Computed values

interstitial O near the interfaces of HfO2 over SiO2 on Si(001), 0.6 Å into the Si from interface 1, the upper (001) face of Si against SiO2, bonded to 2 Si at charge 0, bonded to 2 Si at charge -2
functional: HSE06
remark: one site in one model; one charge is only metastable; not converged with the cell's size; this method missed its lab check
0/-2 CTL with respect to the VBM of Si: 2.57 eV
separation of the Si conduction-band bottom from the 0/-2 charge-state transition level, E_CBM − ε: -1.45 eV
defect level (0/-2) above EV of a-SiO2: 6.53 eV
trap level (0/-2) below EC of a-SiO2: 0.94 eV
defect level (0/-2) above EV of a-HfO2: 5.77 eV
trap level (0/-2) below EC of a-HfO2: -0.22 eV

a Si vacancy near the interface of SiO2 on Si(001) (model 3), 3.3 Å into the Si from interface 2, at a site bonded to 4 Si
functional: HISS
remark: one site in one model; one charge is only metastable; the defect moves or rebonds away from this site; a nearby site is lower; the same calculation in HSE06 missed its lab check
+2/+1 CTL with respect to the VBM of Si: -0.26 eV

an N vacancy near the interface of Si4O5N2 on Si(001), 1.0 Å into the amorphous Si4O5N2 from interface 2, at a site bonded to 3 Si
functional: HSE06
remark: one site in one model; the defect moves or rebonds away from this site; this method missed its lab check
+1/0 CTL with respect to the VBM of Si: 0.47 eV
separation of the Si conduction-band bottom from the +1/0 charge-state transition level, E_CBM − ε: 0.65 eV
defect level (+1/0) above EV of a-Si4O5N2: 2.72 eV
trap level (+1/0) below EC of a-Si4O5N2: 3.28 eV

H interstitial near the Si(001) interface with Si3N4, 0.2 Å into Si, measured from interface 2, 1 N bonds (q = +1), 1 Si bonds (q = -1)
functional: HISS
remark: one site in one model; a metastable level in HSE06; includes a wider rearrangement of the stack; the same calculation in HSE06 missed its lab check
0/-1 CTL with respect to the VBM of Si: 0.18 eV